Simulation summary

Q: What does HSE give for CsLiMnTe2 in I-4m2 (-0.8% biaxial strain in the (001) plane) (remark: not the ground state)?
A: The calculated band gap is 2.2 eV.

Q: What does PET-OMat-S (machine-learned potential) give for CaMnCr4Se8 in F-43m, cubic (under uniaxial strain of -0.5% in the [111] direction)?
A: The volume is 23 Å³/atom.